When In_6 cluster on monolayer WSe₂ (lowest in energy among the heaped or upright isomers) is calculated with r2SCAN+rVV10, the shortest In-In internuclear distance in the cluster is 2.88 Å, the shortest bond length to surface Se is 3.08 Å, the sum of the Bader charges of the cluster atoms is 0.41 e, the Σm_Hirshfeld over the cluster atoms (spin only) is 0.0 Bohr magnetons and the metal–support adhesion energy of the whole cluster, with the free cluster held in its adsorbed shape (positive if bound) is 1.33 eV. When C2H6 adsorbed on Ge(100)-(2×1), with one H on each dimer atom (coverage 0.78 per nm², intact) is calculated with rev-vdW-DF2//r2SCAN+rVV10 (remark: not checked against measurements), the adsorption energy, negative when adsorption is favourable is -0.17 eV. When gaseous RhHCl3I is calculated with PBE0-D3(BJ)//ωB97X-D3(BJ) (remark: the singlet is spin-contaminated, so the true gap may be twice this; a species has a lower, rearranged form), the relative energy of the singlet (triplet taken as zero) is 4.1 kJ mol⁻¹. We ran r2SCAN+rVV10 on a free-standing (111) slab of nonpolar orthorhombic (Pbcn) HfO₂ with 5 cation layers (H₂O adsorbed on both surfaces at 4 per 48 Å² each, indexed to lattice parameters 4.9, 5.7 and 5.2 Å) (remark: the same calculation in HSE06 missed its lab check; some molecules are loosely bound and turn easily; sensitive to the arrangement of H; the k-mesh can miss a band edge) and found that its ionisation potential from the bulk valence band maximum at the higher-vacuum-level face is 7.30 eV and its depth of the bulk valence band maximum below the lower of the two surface vacuum levels is 6.88 eV.